{"formula": "K2SrCr3H12", "sg": "R-3m", "xc": "r2SCAN", "E_f [eV per atom]": -0.24}
{"formula": "NbFeNiIr", "sg": "Pmmm", "xc": "r2SCAN", "E_f [eV per atom]": -0.32}
{"formula": "WTlH2Cl8", "sg": "P-1, triclinic", "xc": "r2SCAN+U+rVV10", "E_f [eV per atom]": -0.88}
{"formula": "GaMnBa2S5", "sg": "Cmc21, orthorhombic", "xc": "r2SCAN+rVV10", "E_f [eV per atom]": -1.58}
{"formula": "GaCo2La5", "sg": "I4/mcm, tetragonal", "xc": "r2SCAN", "E_f [eV per atom]": -0.15}
{"formula": "VCoPt3", "sg": "C2/c", "xc": "r2SCAN", "E_f [eV per atom]": -0.39}
{"formula": "Y4Sc3Rh2", "sg": "C2/m", "xc": "r2SCAN", "E_f [eV per atom]": -0.43}
{"formula": "Tl3BiAs2O8", "sg": "P-3m1, trigonal", "xc": "r2SCAN", "E_f [eV per atom]": -1.23}
{"formula": "Cu3ZrGe2", "sg": "C2/m, monoclinic", "xc": "r2SCAN", "E_f [eV per atom]": -0.28}
{"formula": "Na2CuAlF7", "sg": "Imma", "xc": "r2SCAN", "E_f [eV per atom]": -3.02}
{"formula": "AlNiPt2", "sg": "Fm-3m, cubic", "xc": "r2SCAN", "E_f [eV per atom]": -0.63}
{"formula": "Mo2CaO4", "sg": "Cm, monoclinic", "xc": "r2SCAN+U", "E_f [eV per atom]": -2.32}